formula, method, remark, work of separation W_sep [J m-2]
cubic cobalt disilicide (110) deposited on β-Ba₂TiO₄(10-1), r2SCAN+rVV10, this method failed a lab check: work of separation, 1.40